A (001) slab of Mg1 S2 [Pa3̄, cubic] (15.2 Å film) was studied in LAK, where its ionization energy equals 5.9 eV.
Within r²SCAN, a (110) slab of Ga2 Ge1 Se1 [I4̄2d, tetragonal] (8.1 Å film) is found to have an ionization energy of 5.0 eV.
Al substituting for Si in MgScAu2Si2 [Amm2] (1 in 8) was studied in GGA-PBEsol, where its average DOS within approximately ±0.4 eV of the Fermi level equals 0.345 states/eV per atom.
A (100) slab of O2 V1 [I4/m, tetragonal] (15.0 Å film) was studied in GGA-PBEsol, where its specific surface energy equals 0.5 J m-2.